Calculated properties

(001)-oriented cristobalite-type germanium dioxide surface (P41212), 9.0 Å thick film | HSE06@PBE | IP 9.39 eV
CuSnO2 (P4mm), 2D slab, 2 layers thick | PBE+D3(BJ) | mean nearest-neighbour (NN) spacing 2.024 Å | thickness between the outermost atoms 5.912 Å | average interlayer spacing 4.359 Å
(10-10)-oriented wurtzite mercury telluride surface (P63mc), 4.0 Å thick film | MACE-MPA-0 (machine-learned potential) | surface formation energy 0.08 J m-2
La2NiZnSb4 (P-4m2), neutral Zn vacancy (V_Zn), 32 atoms per supercell, pure elements as reference | PET-OMat-S (machine-learned potential) | formation energy -0.11 eV
TiIrSi2 (Pmn21) | GGA-PBEsol | density of states within about 0.2 eV of the Fermi energy 0.517 states/eV per atom
TiSnSe4 (P2/m), 2D slab, 4 layers thick | PBE+D3(BJ) | cleaving energy 0.46 J m-2
Ag3Sn (P-6m2) | GGA-PBEsol | density of states within about 0.4 eV of the Fermi energy 0.279 states/eV per atom
(11-20)-oriented ordered AlP0.5Sb0.5 surface (R3m), 8.2 Å thick film | GGA-PBEsol | IP 5.16 eV
(001)-oriented cotunnite-type strontium hydride surface (Pnma), 7.2 Å thick film | RPBE | IP 4.41 eV
Cd3Zn2S3TeSe (P1) | GGA-PBEsol | formation enthalpy -0.59 eV atom⁻¹
Cu2GaAlO4 (Pnnm) | GGA-PBEsol (remark: without LO-TO splitting) | highest-frequency Γ mode without LO–TO splitting 773 cm⁻¹
Zr4N4Cl3Br, neutral Cl vacancy (V_Cl) (site 1 of 2) in a sheet, 36 atoms per supercell, pure elements as reference | GGA-PBE (remark: doubtful: it includes the strain energy of another functional's geometry) | formation energy 4.20 eV